Fe6GaAl [P4/mmm]
functional: r²SCAN
states at the Fermi level: 0.40 per eV per atom

HfNiGa4 [Cmcm]
functional: r²SCAN
states at the Fermi level: 0.32 per eV per atom